DFT results

| Crystal | Symmetry | Case | Functional | Remark | Result |
|---|---|---|---|---|---|
| cluster of 6 Pd atoms on the bare monoclinic HfO$_2$($\bar{1}$11) surface | - | before reaction with the surface | HSE06+D3(BJ)//r2SCAN+rVV10 | the same calculation in r2SCAN+rVV10 missed its lab check; rests on an intact structure that is metastable against reacting with the surface | energy of the heaped or upright form less the flat-lying form -0.64 eV |
| 4H-SiC | P63mc | Cd on C's site, on the 2b site with 4 Si neighbours at a mean 1.88 Å, in the growth that favours it most, with chemical potentials relative to the elements of 0 eV for Cd and -0.59 eV for C | r2SCAN with HSE06 band edges | not converged with the cell's size; an unsure finite-size correction; not checked against measurements | formation energy with Fermi level at valence band top (charge +4) 4.31 eV; formation energy with Fermi level at valence band top (charge +3) 4.85 eV |
| gas-phase reaction Ni(CO)3(PMe3) → Ni(CO)3 + PMe3 | - | - | ωB97M(2)//PBE0-D3(BJ) | this method missed its lab check | bond dissociation enthalpy at 298 K 183.7 kJ/mol |
| HfO$_2$ (polar orthorhombic Pca2₁) doped with Ba on 3.12% of the cation sublattice and charge-balanced by vacancies on 1.56% of O sites | - | epitaxially strained to the (111) plane of the polar phase at -2% biaxial strain, in its own lowest-energy orientation, single Hf$_{31}$BaO$_{63}$ SQS | r2SCAN+rVV10 | - | mean Bader charge of Ba 1.52 e; mean Bader charge of Hf 2.72 e; mean Bader charge of O -1.36 e |